Simulation summary

(0001)-oriented wurtzite Al₀.₆₇Sc₀.₃₃N between short-circuited ruthenium-terminated RuAl(001) electrodes, 8 cation planes thick, ordered alloy with zigzag chains of the rarer cation, CsCl-type RuAl strained to fit the film, abrupt single-domain model, polarized from bottom to top, with one N moved from the film's outermost layer into the electrode at the top interface, one per 83 Å², neutral cell, planes counted from the interface that the polarization points away from
functional: r2SCAN+rVV10
remark: not checked against measurements; the electrode is strained by up to 5.5%
out-of-plane polar cation–anion displacement in cation layer 1: 0.45 Å
out-of-plane polar cation–anion displacement in cation layer 2: 0.46 Å
out-of-plane polar cation–anion displacement in cation layer 3: 0.46 Å
out-of-plane polar cation–anion displacement in cation layer 4: 0.46 Å
out-of-plane polar cation–anion displacement in cation layer 5: 0.46 Å
out-of-plane polar cation–anion displacement in cation layer 6: 0.46 Å

gallium(III) nitride, substitutional lithium impurity at the gallium site neighboring a substitutional aluminum impurity at the gallium site, charge -1, spin 1/2, about C1 symmetry, nucleus: Al with 4 N at 1.83 to 1.92 Å, part of the defect, 3.87 Å from the atom with the most spin
functional: hybrid DFT (HSE06)
²⁷Al quadrupolar coupling constant: -6.32 MHz
nuclear quadrupole coupling asymmetry η: 0.28
spin density integrated over the atom's Voronoi cell: -0.001 electrons

α-quartz silicon dioxide in P3₂21, copper interstitial neighboring a substitutional carbon impurity at the oxygen site, charge-state-specific ground-state geometry
functional: DD-r2SCAN
remark: the supercell may bias an open shell's anisotropy; not checked against measurements
P_min (q = 0), lowest principal value of the elastic dipole tensor P_ij (P > 0 for expansion): 2.7 eV
middle principal value of the elastic dipole tensor P_ij at q = 0 (positive = expands the crystal): 4.9 eV
largest principal value of the elastic dipole tensor in charge state 0 (positive for lattice expansion): 10.5 eV

hydroxylated m-HfO₂(1̄11) with terminal and bridging OH coverages of 2.3 and 2.3 nm⁻², surface Hf atom (bonded to 6 O, and to Cl of the adsorbate; 1.5 Å below the adsorbate-free surface's top heavy atom; one of 2 alike) beside reacted SiMe2Cl2 (split into C2H6ClSi (on Hf and O) and Cl (on Hf)), adsorption density 0.76 nm⁻²
functional: HSE06 ΔSCF on r2SCAN+rVV10 geometries
remark: its lab check passed, but had no case like this; its calibration, in a metal, may not carry over; other products may be lower; less sure for a transition metal in a compound
E_B(Hf 4f7/2) (adsorbate-free surface E_vac = 0, calibrated to one experimental line): 21.40 eV

monoclinic ZrO2 in P21/c, Ge on Zr's site next to Sr on Zr's site, charge -1, spin 1/2, about C1 symmetry, nucleus: O with 3 Zr at 2.06 to 2.14 Å, 2.71 Å from the atom with the most spin
functional: PBEsol on HSE06 geometries
remark: this charge is never the stable one
¹⁷O isotropic hyperfine coupling constant: -3.40 MHz
anisotropic part b of the ¹⁷O hyperfine interaction (A∥ = a_iso + 2b): -4.34 MHz
¹⁷O C_Q: -0.37 MHz
spin density integrated over the atom's Voronoi cell: 0.027 electrons

nickel monosilicide in Pnma, freestanding 1.28-nm-thick (100)-oriented thin film, 20 atomic layers, Si termination top and bottom, bulk-truncated d_12(Si–Ni) = 0.87 Å, ordered Cl adatoms (5.4 nm⁻²) on the top face only, 300 K, I ∥ [010]
functional: RPBE on rescaled r2SCAN geometries
remark: not checked against measurements
ballistic conductance divided by width (G_b/W): 7.75 G₀/nm
ballistic conductance per unit cross-sectional area: 0.462 ×10¹⁵ S/m²
specific ballistic conductance (G/A) divided by its bulk value: 0.821
fraction of bulk conductivity at the same constant scattering time: 0.503
ballistic conductance relative to the clean film along the same crystal direction: 0.895

lone Al adatom on stepped Ir(111) at the B step (triangular microfacet)
functional: RPBE
remark: the same calculation in r2SCAN+rVV10 missed its lab check on barriers
terrace hopping barrier, upper terrace: 0.244 eV
ledge diffusion barrier, hopping at the foot of the step: 0.246 eV
interlayer hopping barrier E_a, upper step edge → lower terrace: 0.282 eV
additional step-edge barrier for hopping down, taken as descent saddle energy minus terrace saddle energy: 0.040 eV
activation energy for step descent via the exchange mechanism, starting at the upper edge: 0.660 eV
excess energy of the exchange-descent transition state over the terrace-diffusion transition state: 0.418 eV

4H-silicon carbide, substitutional palladium impurity at the carbon site, polytype 4H, site C_h, defect charge q = 0, defect conc. 1E20/cm3, directional avg.
functional: PBEsol (partly with r2SCAN force constants) + T-matrix and Boltzmann transport
remark: the same calculation in r2SCAN missed its lab check; from a small supercell, whose images affect the defect strongly
phonon thermal conductivity at 200 K: 178 W/(m·K)
phonon thermal conductivity at 400 K: 98.9 W/(m·K)
phonon thermal conductivity at 600 K: 72.8 W/(m·K)

α-PbO2-type TiO2 with 1 Sc for Ti and 1 Sb for Ti in 16 formula units, lowest arrangement found, stress-free
functional: DFT (LDA)
remark: the same calculation in r2SCAN+rVV10 missed its lab check; these methods wrongly put other TiO2 phases below rutile; the α-PbO2-type cell's phonons weren't tested
total energy with respect to the rutile phase: -29.9 meV per formula unit

β-Si3N4(10-10) with 4.5 NH2 and 4.5 NH per nm², band of the antisymmetric N-H stretch of weakly hydrogen-bonded NH2 bonded to Si (one mode per cell) at the reacting site after the step N-H* + HfCl4 → N-HfCl3* + HCl, 1.3 nm² cell
functional: r2SCAN+rVV10
remark: not checked against measurements; the product may have lower forms
infrared intensity per cell for polarization perpendicular to the surface: 0.4 km/mol

osmium in P6₃/mmc, antimony diffusion via vacancies, occupying the Os lattice site, associated with a missing Os atom
functional: DFT (r2SCAN)
antimony Bader net charge in the minimum-energy state: 0.63 e
magnetic moment of the antimony atom in the minimum-energy configuration: 0 μB
relaxation volume in the lowest-energy state: 1.0 Å^3
shortest Sb–Os interatomic distance in the most stable configuration: 2.67 Å

Ru in P63/mmc, cleavage through a sheet of Ta on Ru sites in the (0001) plane, 15.79 Ta per nm² or 1 per primitive cell of the plane, neutral cell, cut between atomic planes 2.13 Å apart
functional: RPBE on rescaled r2SCAN geometries
remark: not checked against measurements; may be of another magnetic state
ideal work of separation to form two relaxed surfaces: 4.97 J/m^2

aluminum nitride, substitutional hafnium impurity at the aluminum site neighboring a substitutional calcium impurity at the aluminum site, charge +1, spin 1/2, about C1 symmetry, nucleus: N with 3 Al at 1.90 to 1.94 Å and 1 Ca at 2.19 Å, with the most spin
functional: hybrid DFT (HSE06)
local p-channel spin population (PAW-sphere projection): 0.494 electrons

N adsorbed as a single atom on CoAl(110) with Al/Co termination and 6.6 Al(CH₃) units per nm² preadsorbed, in-plane cell area 0.91 nm²
functional: rev-vdW-DF2
remark: this method missed its lab check on clean surfaces
formation energy referenced to gas-phase NH₃ and H₂: 0.93 eV
ΔΔE_ads vs. clean surface (positive = weaker binding): 0.89 eV

TiN in Fm-3m, (7 11 9) surface, unreconstructed, vicinal to N-ended (111), lowest-energy edge termination in PBEsol at midway chemical potentials, whose least coordinated atom is N with 3 neighbours, with 1 fewer N atom per period than the crystal and its terraces would have
functional: RPBE on rescaled PBEsol geometries
remark: not checked against measurements
workfunction: 5.5 eV

hydroxylated (0001) slab of wurtzite ZnO (bridging OH: 5.6 nm⁻²), surface O atom (bonded to H and Zn, and to Sn of the adsorbate; 0.7 Å above the adsorbate-free surface's top heavy atom) beside the adsorbed product of the step O-Sn(OMe)3* + H2O → O-Sn(OH)(OMe)2* + MeOH (earlier: Sn(OMe)4 monomer binds at O-H and loses OMe as MeOH), adsorption density 0.92 nm⁻²
functional: r2SCAN+rVV10
remark: the slab has an unscreened polarization field; the product may have lower forms
length of the O–H bond: 0.97 Å
length of the O–Zn bond: 2.04 Å
distance from surface O to the bonded Sn atom of the adsorbate: 2.08 Å